Calculated properties

At the SevenNet-l3i5 (machine-learned potential) level, neutral Ru on the Sn site in GeRu₂Sn (P4/mmm) (relative to the pure elements, supercell of 32 atoms) (remark: doubtful: it relaxed to a cell whose proportions differ from the given one's by over 8%) shows an E_form of -0.5 eV. According to HSE06, a neutral Cu-on-Ge antisite in Cu2CdGeSe4 (Pc) (32-atom cell, from the pure elements) (remark: doubtful: it includes the strain energy of another functional's geometry) has an E_form of 2.2 eV. At the r²SCAN level, a neutral Hf interstitial in Hf3ZrO8 (P-42m) (24-atom cell, from the pure elements) shows an E_form of 5.1 eV. According to GGA-PBEsol, a neutral missing Ti atom (site 2 of 2) in Pd₅Ti₄Zn (P4/mmm) (relative to the pure elements, supercell of 40 atoms) has an E_form of 2.0 eV. At the HSE06 level, a neutral Cs vacancy in Cs2TlTiCl6 (R-3) (30-atom cell, from the pure elements) (remark: doubtful: it includes the strain energy of another functional's geometry) shows an E_form of 3.8 eV. At the HSE06 level, the neutral F interstitial in AlAsGa₅Sb₅ (Pm) (relative to the pure elements, supercell of 24 atoms) (remark: doubtful: it includes the strain energy of another functional's geometry) shows an E_form of -2.0 eV. According to MACE-MPA-0 (machine-learned potential), a neutral H vacancy in Li4RuH6 (R-3c) (44-atom cell, from the pure elements) has an E_form of 1.4 eV. According to MACE-MPA-0 (machine-learned potential), neutral As on the Ga site in Al₄As₃GaP₂ (R3m) (relative to the pure elements, supercell of 70 atoms) has an E_form of 1.6 eV. At the PET-OMat-S (machine-learned potential) level, a neutral C vacancy (next to 3 Al and 3 Nb) in Al4Nb3C6 (R-3m) (52-atom cell, from the pure elements) shows an E_form of 0.4 eV. According to HSE06, neutral Os on the Cl site in a sheet of Cl₂O₂Os (relative to the pure elements, supercell of 20 atoms) (remark: doubtful: it includes the strain energy of another functional's geometry) has an E_form of 3.4 eV. At the r²SCAN+D4 level, a neutral missing O atom (4-fold site) in InO₆SbSr₂ (C2/m) (relative to the pure elements, supercell of 30 atoms) (remark: doubtful: it includes the strain energy of another functional's geometry) shows an E_form of 4.2 eV. According to LDA, a neutral missing Se atom (site 1 of 3) in Mo₂Se₃Te (R3m) (relative to the pure elements, supercell of 24 atoms) (remark: doubtful: it includes the strain energy of another functional's geometry) has an E_form of 3.4 eV. At the r²SCAN+SOC level, neutral Nb on the vanadium site in C₅Nb₃VW (R3m) (relative to the pure elements, supercell of 40 atoms) (remark: doubtful: it includes the strain energy of another functional's geometry) shows an E_form of -0.5 eV. At the HSE06 level, a neutral O vacancy (next to 1 Cr and 2 Pd) in a sheet of CrPd2O6 (27-atom cell, from the pure elements) (remark: doubtful: it includes the strain energy of another functional's geometry) shows an E_form of 1.7 eV. At the r²SCAN-L level, neutral Al on the Mg site in AlMgNi₂ (Fm3̄m) (relative to the pure elements, supercell of 32 atoms) (remark: doubtful: it includes the strain energy of another functional's geometry) shows an E_form of -1.1 eV. At the SG4 level, a neutral missing In atom (site 2 of 4) in As₆BGaIn₄ (P1) (relative to the pure elements, supercell of 36 atoms) (remark: doubtful: it includes the strain energy of another functional's geometry) shows an E_form of 2.6 eV. According to LDA, a neutral missing Y atom in B₂Pt₆Y (P6/mmm) (relative to the pure elements, supercell of 54 atoms) (remark: doubtful: it includes the strain energy of another functional's geometry) has an E_form of 6.0 eV. According to GGA-PBEsol, a neutral missing Rh atom in Al₄NiPtRh₂ (R3̄m) (relative to the pure elements, supercell of 32 atoms) has an E_form of 1.4 eV. At the HSE06 level, a neutral missing Hf atom in Ge₂Hf₂Ti (P4/mbm) (relative to the pure elements, supercell of 30 atoms) (remark: doubtful: it includes the strain energy of another functional's geometry) shows an E_form of 3.4 eV. At the r²SCAN+rVV10 level, a neutral missing Zn atom (5-fold site) in AlPd₄Sr₂Zn₃ (P4̄m2) (relative to the pure elements, supercell of 30 atoms) shows an E_form of 1.3 eV. At the GGA-PBEsol level, a neutral missing Au atom in Au₂Nb (I4/mmm) (Nb-rich environment, 27 atoms per supercell) shows an E_form of 1.6 eV. According to r²SCAN+SOC, a neutral Se vacancy (site 1 of 3) in Ba2HfSe4 (P21/m) (28-atom cell, from the pure elements) (remark: doubtful: it includes the strain energy of another functional's geometry) has an E_form of 4.8 eV. At the SOGGA level, a neutral Zn-on-Te antisite in Cu2ZnGeS2Te2 (Fmm2) (32-atom cell, from the pure elements) (remark: doubtful: it includes the strain energy of another functional's geometry) shows an E_form of 1.5 eV. At the r²SCAN+rVV10 level, a neutral missing Sn atom (site 2 of 3) in Si₃Sn (P3m1) (Si-rich environment, 36 atoms per supercell) shows an E_form of 3.3 eV.